Simulation summary

| Crystal | Symmetry | System | Method | Result |
|---|---|---|---|---|
| trigonal MgHgZn2Te4 (magnesium mercury zinc telluride) | P3m1 | -3% biaxial strain parallel to (0001) | PBE0 | calculated smallest direct gap 1.919 eV; energy relative to the unstrained cell 15.45 meV/atom; mean in-plane stress, positive in tension -2.693 GPa |
| trigonal SSe7TiZr3 | P3m1 | +1% biaxial strain parallel to (0001) | r2SCAN | calculated smallest direct gap 0.448 eV |
| monoclinic Hf3ZrS8 (hafnium zirconium sulfide) | C2/m | - | r2SCAN | calculated smallest direct gap 0.851 eV |
| KHF2 | R-3m | - | vdW-DF | calculated smallest direct gap 6.528 eV |
| monoclinic CaO6Pb2Te | C2/m | - | HSE06 | calculated smallest direct gap 3.795 eV |
| monoclinic scandium orthotantalate | C2/m | - | HSE06 | calculated smallest direct gap 5.875 eV |
| trigonal KHf2N3 (potassium hafnium nitride) | P-3m1 | - | PBE0-1/3 | calculated smallest direct gap 4.957 eV |
| orthorhombic AsFO | Pna21 | uniaxially strained by +3% along [001], zero transverse strain | GLLB-SC | calculated smallest direct gap 6.736 eV |